Simulation summary

[RPBE] supported Ni_5 cluster on bare ZrN(100), unreacted with the surface (remark: the same calculation in r2SCAN+rVV10 missed its lab check; the flat form isn't level): energy of the heaped or upright form less the flat-lying form = -0.58 eV
[r2SCAN+rVV10//rev-vdW-DF2] the reaction Ru(EtCp)* → Ru(cyclo[C(CHCH3)CHCHCHCH])* + H* on Ru(0001) (remark: the same calculation in rev-vdW-DF2 missed its lab check): activation energy (Ea) relative to the adsorbed reactant state = 0.71 eV
[PBEsol at r2SCAN's lattice] β-trisilicon tetranitride, defect pair of P substituting for Si and a vacant Si site (P_Si–Va_Si), charge -3, Cs symmetry, local vibrational mode: the highest of 3 found about its light atoms, mainly a stretch of N-P (remark: further local modes may be missing): ω_harm = 1424 1/cm
[DD-PBE0] N on O's site in amorphous In-Ga-Zn oxide (In:Ga:Zn = 10:1:1), Fermi level at the conduction band minimum, against ½N2 and ½O2 (remark: a learned potential made the glass; not checked against measurements, and a related check on crystals missed; a single hole may be bound too weakly): formation energy standard deviation among defect sites, charge 0 = 0.22 eV